Simulation summary

Calculations on ordered Cd₀.₇₅Hg₀.₂₅Se₀.₂₅S₀.₇₅ (space group Pm, monoclinic) with r²SCAN (remark: doubtful: it includes the strain energy of another functional's geometry) yield an enthalpy of mixing ΔH_mix from the Pm end members Cd₃HgSe₄ and Cd₃HgS₄ of 8.788 meV/atom.

Calculations on ordered Cd₀.₇₅Hg₀.₂₅Se₀.₇₅S₀.₂₅ (space group Pm, monoclinic) with PBE+D3(BJ) (remark: doubtful: it includes the strain energy of another functional's geometry) yield an enthalpy of mixing ΔH_mix from the Pm end members Cd₃HgSe₄ and Cd₃HgS₄ of -0.925 meV/atom.

Calculations on ordered Cd₀.₇₅Hg₀.₂₅Se₀.₅S₀.₅ (space group Pm, monoclinic) with r²SCAN (remark: doubtful: it includes the strain energy of another functional's geometry) yield an enthalpy of mixing ΔH_mix from the Pm end members Cd₃HgSe₄ and Cd₃HgS₄ of 3.419 meV/atom.